{"formula": "Hf2N", "sg": "P42/mnm", "xc": "DFT (r2SCAN)", "states at Fermi level with spin-orbit coupling [per eV per atom]": 0.41, "cohesive energy with spin-orbit coupling [eV/atom]": 6.96}